DFT results

Formula & Symmetry & Functional & Volume [Å³ per atom] \\
\hline
O2Sc2Te & I4/mmm, no. 139 & DFT-PBE & 17 \\